Calculated properties

crystal; symmetry; method; formation energy from the elements [eV/atom]
Bi2 Gd4 O9; P-3m1; DFT-r2SCAN; -2.85
Ga1 Se2 Sn3 Te2 Zr4; Pm; DFT-r2SCAN; -0.74
Ba1 N6 Sr4 Ti1 Zn2; P4/nmm; DFT-r2SCAN; -0.94
Ga2 Mn3 O8; C2/m; DFT-HSE06; -1.86
N5 Sc1 Y4; C2/m; r²SCAN+rVV10; -2.04
Ba2 In2 Te3; I2_13; r²SCAN+rVV10; -1.19
O6 Sc2 V3; Pnma; r²SCAN+U; -2.88
Mo2 O12 Y5; C2/m; DFT-r2SCAN; -3.35